{"formula": "ordered Hf0.25Zr0.75O2", "sg": "Amm2", "xc": "PBEsol", "formation energy [eV per atom]": -3.53}
{"formula": "barium lead hydride (BaPbH4)", "sg": "P-6m2", "xc": "LDA", "theoretical band gap [eV]": 0.00}